First-principles data

amorphous indium gallium oxide with an atomic In:Ga ratio of 1:2, O atom (bonded to 1 In and 2 Ga; 3.28 Å from the defect) at an O vacancy holding one H (charge +1; as H on metal; the missing O was bonded to 3 In and 1 Ga; nearest metals Ga at 1.9 Å, In at 2.1 Å, In at 2.3 Å, In at 2.7 Å and In at 3.6 Å) by r2SCAN meta-GGA (remark: not checked against measurements; a learned potential made the glass; without the cell's charged background, about 0.2 eV higher per unit of positive charge; with the core hole its sign may differ) → O 1s XPS binding energy shift (initial-state approximation) referenced to the mean of all O sites in the defect-free film 0.17 eV, change in the atom's initial-state O 1s binding energy on introducing the defect 0.19 eV
amorphous indium gallium oxide with an atomic In:Ga ratio of 1:5, O atom (neighbours Ga at 1.88 Å (which has 5 O), In at 2.01 Å (4 O), In at 2.09 Å (6 O)), pristine, quenched model 7 by r2SCAN meta-GGA (remark: not checked against measurements; a learned potential made the glass) → O 1s XPS binding energy shift (initial-state approximation) referenced to the mean of all O sites in the defect-free film 0.14 eV
amorphous indium zinc oxide with an atomic In:Zn ratio of 2:1, O atom (bonded to 3 In and 1 Zn; 3.49 Å from the defect) at interstitial H (charge +1; as a hydroxyl; nearest metals Zn at 2.4 Å, Zn at 2.6 Å, In at 2.7 Å, In at 2.9 Å and In at 2.9 Å) by r2SCAN meta-GGA (remark: not checked against measurements; a learned potential made the glass; without the cell's charged background, about 0.2 eV higher per unit of positive charge; with the core hole its sign may differ) → O 1s XPS binding energy shift (initial-state approximation) referenced to the mean of all O sites in the defect-free film 0.23 eV, change in the atom's initial-state O 1s binding energy on introducing the defect 0.50 eV
amorphous gallium zinc oxide with an atomic Ga:Zn ratio of 1:1, O atom (bonded to 4 Zn; 2.67 Å from the defect) at interstitial H (charge -1; as H on metal; nearest metals Ga at 1.5 Å, Zn at 2.1 Å, Ga at 2.7 Å, Zn at 2.9 Å and Ga at 3.1 Å) by r2SCAN meta-GGA (remark: not checked against measurements; a learned potential made the glass; usually not the lowest form at this charge; without the cell's charged background, about 0.2 eV higher per unit of positive charge; with the core hole its sign may differ) → O 1s XPS binding energy shift (initial-state approximation) referenced to the mean of all O sites in the defect-free film -0.17 eV, change in the atom's initial-state O 1s binding energy on introducing the defect 0.12 eV
a-In–Ga–Zn–O with cation ratio In:Ga:Zn = 1:4:1, O atom (bonded to 1 In and 2 Ga; 2.89 Å from the defect) at interstitial H (charge -1; as H on metal; nearest metals In at 1.9 Å, In at 2.1 Å, Ga at 2.8 Å, In at 3.0 Å and Ga at 3.0 Å) by r2SCAN meta-GGA (remark: not checked against measurements; a learned potential made the glass; usually not the lowest form at this charge; without the cell's charged background, about 0.2 eV higher per unit of positive charge; with the core hole its sign may differ) → O 1s XPS binding energy shift (initial-state approximation) referenced to the mean of all O sites in the defect-free film -0.15 eV, change in the atom's initial-state O 1s binding energy on introducing the defect -0.25 eV
amorphous indium gallium oxide with an atomic In:Ga ratio of 2:1, O atom (bonded to 4 In; 3.55 Å from the defect) at an O vacancy holding one H (charge +1; as H on metal; the missing O was bonded to 1 In and 2 Ga; nearest metals In at 1.6 Å, Ga at 1.9 Å, Ga at 3.2 Å, In at 3.2 Å and Ga at 3.3 Å) by r2SCAN meta-GGA (remark: not checked against measurements; a learned potential made the glass; includes a lasting rearrangement of the glass; without the cell's charged background, about 0.2 eV higher per unit of positive charge; with the core hole its sign may differ) → O 1s XPS binding energy shift (initial-state approximation) referenced to the mean of all O sites in the defect-free film 0.34 eV, change in the atom's initial-state O 1s binding energy on introducing the defect -0.06 eV
a-In–Ga–Zn–O with cation ratio In:Ga:Zn = 3:2:1, O atom (bonded to 3 In and 1 Ga; 2.84 Å from the defect) at an O vacancy holding two H (charge 0; as two H on metals; the missing O was bonded to 3 In and 1 Ga; nearest metals In at 2.1 Å, Ga at 2.2 Å, In at 2.4 Å, In at 2.4 Å and Ga at 3.7 Å) by r2SCAN meta-GGA (remark: not checked against measurements; a learned potential made the glass; with the core hole its sign may differ) → O 1s XPS binding energy shift (initial-state approximation) referenced to the mean of all O sites in the defect-free film 0.17 eV, change in the atom's initial-state O 1s binding energy on introducing the defect 0.12 eV
low-density amorphous InGaZnO4 (5.24 g/cm³), O atom (bonded to 2 In and 2 Zn; 3.73 Å from the defect) at interstitial H (charge +1; as a hydroxyl; nearest metals Zn at 2.5 Å, In at 2.7 Å, Zn at 3.0 Å, Zn at 3.1 Å and Ga at 3.4 Å) by r2SCAN meta-GGA (remark: not checked against measurements; a learned potential made the glass; includes a lasting rearrangement of the glass; without the cell's charged background, about 0.2 eV higher per unit of positive charge; with the core hole its sign may differ) → O 1s XPS binding energy shift (initial-state approximation) referenced to the mean of all O sites in the defect-free film 0.22 eV, change in the atom's initial-state O 1s binding energy on introducing the defect 0.10 eV
amorphous In-Ga-Zn oxide (In:Ga:Zn = 1:2:1), O atom (bonded to 1 In and 2 Ga; 3.01 Å from the defect) at an O vacancy holding one H (charge +1; as H on metal; the missing O was bonded to 2 Ga and 1 Zn; nearest metals Ga at 1.6 Å, Zn at 2.6 Å, Ga at 2.7 Å, Ga at 2.9 Å and Ga at 3.1 Å) by r2SCAN meta-GGA (remark: not checked against measurements; a learned potential made the glass; without the cell's charged background, about 0.2 eV higher per unit of positive charge; with the core hole its sign may differ) → O 1s XPS binding energy shift (initial-state approximation) referenced to the mean of all O sites in the defect-free film 0.08 eV, change in the atom's initial-state O 1s binding energy on introducing the defect 0.30 eV
amorphous In-Ga-Zn oxide (In:Ga:Zn = 10:1:1), O atom (bonded to 3 In; to 4 In without the defect; 2.38 Å from the defect) at an O vacancy (charge +2; the missing O was bonded to 4 In; nearest metals In at 2.1 Å, In at 2.2 Å, In at 2.5 Å, In at 2.6 Å and Zn at 3.4 Å) by r2SCAN meta-GGA (remark: not checked against measurements; a learned potential made the glass; without the cell's charged background, about 0.2 eV higher per unit of positive charge; with the core hole its sign may differ) → O 1s XPS binding energy shift (initial-state approximation) referenced to the mean of all O sites in the defect-free film -0.58 eV, change in the atom's initial-state O 1s binding energy on introducing the defect 0.10 eV
a-In–Ga–Zn–O with cation ratio In:Ga:Zn = 1:3:6, O atom (bonded to 1 Ga and 3 Zn; 3.09 Å from the defect) at interstitial H (charge +1; as a hydroxyl; nearest metals Ga at 2.4 Å, Zn at 2.6 Å, Zn at 2.6 Å, Ga at 2.8 Å and Zn at 3.1 Å) by r2SCAN meta-GGA (remark: not checked against measurements; a learned potential made the glass; without the cell's charged background, about 0.2 eV higher per unit of positive charge; with the core hole its sign may differ) → O 1s XPS binding energy shift (initial-state approximation) referenced to the mean of all O sites in the defect-free film 0.93 eV, change in the atom's initial-state O 1s binding energy on introducing the defect 0.27 eV
amorphous In-Ga-Zn oxide (In:Ga:Zn = 2:3:1), O atom (neighbours Ga at 2.01 Å (which has 4 O), Zn at 2.07 Å (4 O), In at 2.18 Å (4 O), In at 2.25 Å (6 O); 1.93 Å from the defect) at an O vacancy with one H 4.2 Å away (charge -1; as H on metal; the missing O was bonded to 2 In and 2 Ga; the metals nearest to the vacant site are In at 1.6 Å, Zn at 1.8 Å, Ga at 1.9 Å, Ga at 3.1 Å and Ga at 3.6 Å) by r2SCAN meta-GGA (remark: not checked against measurements; a learned potential made the glass; it may ionize in a larger cell; metals trap two of the electrons, and in HSE06 such forms are almost never as stable as charge +1; without the cell's charged background, about 0.2 eV higher per unit of positive charge; with the core hole its sign may differ) → O 1s XPS binding energy shift (initial-state approximation) referenced to the mean of all O sites in the defect-free film -0.55 eV, change in the atom's initial-state O 1s binding energy on introducing the defect -0.79 eV
amorphous indium zinc oxide with an atomic In:Zn ratio of 1:2, O atom (bonded to 1 In and 2 Zn; 3.78 Å from the defect) at two interstitial H from a split H2 (charge 0; as one H on metal and a hydroxyl; the metals nearest to either H are Zn at 1.6 Å, Zn at 2.4 Å, Zn at 2.4 Å, Zn at 2.5 Å and In at 2.6 Å) by r2SCAN meta-GGA (remark: not checked against measurements; a learned potential made the glass; with the core hole its sign may differ) → O 1s XPS binding energy shift (initial-state approximation) referenced to the mean of all O sites in the defect-free film -0.29 eV, change in the atom's initial-state O 1s binding energy on introducing the defect 0.02 eV
amorphous-phase In2O3, O atom (bonded to 4 In; 3.75 Å from the defect) at interstitial H (charge +1; as a hydroxyl; nearest metals In at 2.5 Å, In at 2.6 Å, In at 2.7 Å, In at 2.8 Å and In at 2.9 Å) by r2SCAN meta-GGA (remark: not checked against measurements; a learned potential made the glass; without the cell's charged background, about 0.2 eV higher per unit of positive charge; with the core hole its sign may differ) → O 1s XPS binding energy shift (initial-state approximation) referenced to the mean of all O sites in the defect-free film 0.06 eV, change in the atom's initial-state O 1s binding energy on introducing the defect 0.15 eV
amorphous gallium zinc oxide with an atomic Ga:Zn ratio of 5:1, O atom (of a hydroxyl; neighbours Ga at 1.82 Å (which has 4 O), Ga at 1.85 Å (4 O); H at 1.089 Å; 1.09 Å from the defect) at an O vacancy with two H 2.7 and 4.2 Å away (charge +2; as one H on metal and a hydroxyl; the missing O was bonded to 3 Ga; the metals nearest to the vacant site are Ga at 2.0 Å, Ga at 2.1 Å, Ga at 2.4 Å, Ga at 2.8 Å and Ga at 3.4 Å) by r2SCAN meta-GGA (remark: not checked against measurements; a learned potential made the glass; without the cell's charged background, about 0.2 eV higher per unit of positive charge; with the core hole its sign may differ) → O 1s XPS binding energy shift (initial-state approximation) referenced to the mean of all O sites in the defect-free film 0.48 eV, change in the atom's initial-state O 1s binding energy on introducing the defect 0.62 eV
amorphous In-Ga-Zn oxide (In:Ga:Zn = 5:1:6), O atom (bonded to 1 In and 3 Zn; 3.37 Å from the defect) at an O vacancy (charge 0; the missing O was bonded to 3 In; nearest metals In at 1.5 Å, In at 2.2 Å, In at 2.6 Å, In at 3.5 Å and Zn at 3.5 Å) by r2SCAN meta-GGA (remark: not checked against measurements; a learned potential made the glass; includes a lasting rearrangement of the glass; with the core hole its sign may differ) → O 1s XPS binding energy shift (initial-state approximation) referenced to the mean of all O sites in the defect-free film 0.31 eV, change in the atom's initial-state O 1s binding energy on introducing the defect 0.12 eV